First-principles data

* MgPtPdAg (space group Pmmm): GGA-PBEsol N(E) within ~0.4 eV of E_F 0.436 states/eV per atom
* tetragonal Mg₂Ir₂Si (space group P4/mbm), neutral Va_Si, relative to the pure elements, supercell of 40 atoms: revTPSS (remark: doubtful: it includes the strain energy of another functional's geometry) formation energy E_f 2.71 eV
* monoclinic Au₂AsPO₈ (space group C2): r²SCAN cell volume per atom 14.7 Å3/atom
* monoclinic Ga₃Al₂N₄P (space group Cm), neutral Va_Ga (site 3 of 3), relative to the pure elements, supercell of 30 atoms: r²SCAN formation energy E_f 2.89 eV
* monoclinic Ga₃Al₃PAs₅ (space group Pm), neutral Va_Al (site 1 of 3), supercell size: 24 atoms: r²SCAN mean outward relaxation of the nearest neighbours around the defect -0.086 Å, max. displacement of host atoms 0.131 Å
* monoclinic MgZn₅S₃Se₃ (space group Cm): r²SCAN formation enthalpy -1.02 eV per atom
* (010) monoclinic Cs₂Cd₂OSe₂ surface (space group C2/m), 6.5 Å thick film: r2SCAN+D4 ionization potential (IP) 4.51 eV
* (110) double perovskite Ba₂CdTeO₆ surface, 5.9 Å thick film: r2SCAN+D3(BJ)-ATM E_vac − E_CBM 4.30 eV
* (110) tetragonal CaLa₄Au₅ surface (space group P4/mmm), 10.4 Å thick film: r²SCAN average nearest-neighbor distance 3.068 Å, film thickness t from the outermost nuclear positions 8.248 Å, closest atom–atom distance 3.041 Å
* (101) tetragonal Ir₃Si surface (space group I4/mcm), 8.7 Å thick film: HSE N(E) within ~0.2 eV of E_F 0.423 states/eV per atom
* tetragonal LaCu₂O₄ (space group I4₁/a), neutral Va_O, supercell size: 28 atoms: r²SCAN N(E) within ~0.4 eV of E_F 0.228 states/eV per atom, spin polarisation of the electronic states near the Fermi level 44.20 %, total spin magnetic moment of the cell 4 μ_B, largest on-site spin moment 0.508 μ_B
* triclinic Nb₂VGa₃F₁₈ (space group P1̄): HSE calculated band gap 1.33 eV